In4SnTeBr4 (No. 87) by HSEsol => ΔH_f -0.54 eV atom⁻¹
CsLiS (No. 129) by PBE => ΔH_f -1.19 eV atom⁻¹
elpasolite Cs2NaLuBr6 (No. 225) by r2SCAN+rVV10 => ΔH_f -2.08 eV atom⁻¹
Rb5NaP2 (No. 187) by LAK => ΔH_f -0.29 eV atom⁻¹
K2Au3 (No. 71) by r2SCAN => ΔH_f -0.37 eV atom⁻¹
MoSCl (No. 216) by optB88-vdW => ΔH_f -1.07 eV atom⁻¹
BaCu2O3 (No. 65) by r2SCAN => ΔH_f -1.49 eV atom⁻¹
CsZnPdF5 (No. 74) by r2SCAN+rVV10 => ΔH_f -2.34 eV atom⁻¹
KTcO(PO4) (No. 12), ISPIN = 1 by r2SCAN => ΔH_f -2.11 eV atom⁻¹
Pd3Bi (No. 221) by r2SCAN => ΔH_f -0.21 eV atom⁻¹
BaMn2GeAs (P4/mmm) by r2SCAN => ΔH_f -0.71 eV atom⁻¹
TiIrAl (No. 62) by PBE => ΔH_f -0.80 eV atom⁻¹
CsRb3Cl4 (No. 229) by r2SCAN+rVV10 => ΔH_f -2.29 eV atom⁻¹
C3H3N3Cl4 (C2) by r2SCAN+D4 => ΔH_f -0.02 eV atom⁻¹
platinum(IV) sulfide (No. 61) by r2SCAN+D4 => ΔH_f -0.39 eV atom⁻¹; vs expt.: PtS2 (P-3m1): formation enthalpy = -26.64 kcal/mol (298 K)
Ra2P2S6 (No. 14) by r2SCAN+rVV10 => ΔH_f -1.37 eV atom⁻¹